formula & symmetry & system & theory & remark & result \\
\hline
Ag2 Ba1 Ge1 Se4 & I222 & potassium atom occupying a barium lattice site (KBa) & HSE06 & - & acceptor ionization energy (0/-1) 0.04 eV; acceptor level (0/-1) below E$_{c}$ 0.89 eV \\
lanthanum magnesium platinum oxide La$_{2}$MgPtO$_{6}$ & P2$_{1}$/c & samarium atom occupying a lanthanum lattice site (SmLa), in the growth environment that most promotes this defect & r²SCAN with HSE06 band edges & further charges may be stable & charge-state 0 formation energy (E$_{F}$ at the VB maximum) 0.15 eV \\
strontium rhodium tin antimonide SrRh$_{6}$Sn$_{3}$Sb & P$\bar{6}$m2 & neutral antimony vacancy (VSb), antimony chemical potential at its upper limit & r²SCAN & - & formation energy 4.23 eV \\
ErPt2Si2 & P4/nmm & neutral Si vacancy, site 2b at 0.75 0.25 0.5, Si-rich & r²SCAN & - & formation energy 1.14 eV \\
intermetallic La$_{5}$Zn$_{2}$Sn(101) & I4/mcm & terminated by half a plane of La, with La and Zn beneath & r²SCAN & - & scalar surface stress ½ Tr f (positive if tensile) 0.4 N/m \\
gallium arsenide GaAs & - & vacancy–magnesium defect pair (VGa–MgGa) & HSE06 & Mg_Ga–v_Ga(0) can rearrange into a lower defect; the host may rearrange around Mg_Ga–v_Ga(0); Mg_Ga–v_Ga can rearrange into a lower defect & metastable acceptor ionization energy (0/-1) 0.61 eV; metastable acceptor level (0/-1) below E$_{c}$ 0.74 eV \\
ordered Mg$_{0.125}$Zn$_{0.875}$Se & F$\bar{4}$3m & zinc-on-selenium antisite defect (ZnSe), Wyckoff position 16e at (0.63, 0.63, 0.63) & r²SCAN with HSE06 band edges & - & zero-phonon line (ZPL) for hole capture at q = +1 1.33 eV; Franck-Condon shift d$_{FC}$ for capture of a hole by a center of charge +1 0.50 eV; mean phonon energy E$_{ph}$ for capture of a hole by the +1 charge state 18 meV; classical barrier for nonradiative hole capture in charge state +1 0.34 eV; PL band maximum ħω_max for radiative capture of a VBM hole in charge state +1 0.83 eV; emission bandwidth at 300 K for hole capture by a center of charge +1 0.39 eV \\
β-Ga2Se3 & Cc & Fe on Ga's site, site 4a at 0.03 0.25 0.5, in the growth that favours it most & r²SCAN with HSE06 band edges & - & formation energy for E$_{F}$ in the middle of the band gap 0.39 eV \\